Calculated properties

Compound; Symmetry; System; Functional; Remark; Result; observed
Sr₄Bi₂O; P2₁/m, No. 11; neutral Bi interstitial, 28-atom simulation cell; vdW-DF-C09; doubtful: the moment doesn't fit the electron count, so bands are partly filled on this k-mesh; "net spin moment of the cell 0.546 μB; largest spin moment on one atom 0.158 μB"; -
FeCo₄Al₅; P4/mmm, No. 123; (110)-oriented surface, 4.0 Å thick film; GGA-PBEsol; -; surface energy 2.4 J/m2; -
HfTiSSe3; C2/m; sheet, 2 layers; r2SCAN+D3(BJ); -; "mean distance to the nearest neighbour 2.522 Å; height between the outermost atoms 9.358 Å; mean spacing of the layers 6.131 Å"; -
hollandite-type KCr₄O₈; -; neutral Cr monovacancy, supercell size: 26 atoms, reference: pure elements; HSE; doubtful: it includes the strain energy of another functional's geometry; formation energy 8.8 eV; -
Hf₂TiCu₄Si₄; Immm, No. 71; -; r²SCAN; -; mean distance from Ti to its 6 nearest neighbours 2.715 Å; -
Mg2Pd3Sn; P-3m1; (10-10) surface, 3.9 Å film; r²SCAN; -; "mean distance to the nearest neighbour 2.589 Å; distance between the film's outermost nuclei 2.752 Å; shortest distance between two atoms 2.522 Å"; -
TiRhAs; P6̄2m, No. 189; (101̄0)-oriented surface, 5.6 Å thick film; PBEsol+DMFT; -; calculated band gap 0.0 eV; -
Z-phase TaCrN; P4/nmm; (100) surface, 12.0 Å film; MACE-MPA-0 (machine-learned potential); -; surface energy 2.5 J/m2; -
Ca₂GaGeAs; P2₁/m, No. 11; -; HSE; -; calculated smallest direct gap 0.982 eV; -
Ag₂CdSnSTe₃; Cm, No. 8; -; HSE; -; calculated gap between filled and empty levels 0.643 eV; -
V₂TiO₅; Cmcm, No. 63; -; HSE; -; "lattice constant a 3.723 Å; lattice constant b 9.912 Å; lattice constant c 9.830 Å; density 4.207 g/cm³; mean distance to the nearest neighbour 1.918 Å; shortest distance between two atoms 1.857 Å"; V2TiO5 (berdesinskiite, C2/c): density 4.536 g/cm³ (from X-ray cell)
CaGeO3 perovskite; Pnma; (100) surface, 10.6 Å film; MACE-MPA-0 (machine-learned potential); -; surface energy 1.0 J/m2; -
Hf5Zr2N2; C2/m; C substituting for N, 1 in 8; r2SCAN+D3(BJ); -; density of states within about 0.4 eV of the Fermi level 0.808 states/eV per atom; -
Co₆Hf₂ZrSi₆; Fmmm, No. 69; Bi incorporated on the Si sublattice (site 2 of 2), substitution level 1/18; PET-MAD-S 1.6 (machine-learned potential); -; substitution energy 4.1 eV; -
CaPdNiP₂; I4̄m2, No. 119; -; MACE-MPA-0 (machine-learned potential); -; lowest optical phonon at the zone centre (negative if imaginary) 84.40 cm⁻¹; -
Ca2In; Pnma; (010) surface, 10.6 Å film; PET-MAD-S 1.6 (machine-learned potential); -; surface energy 0.7 J/m2; -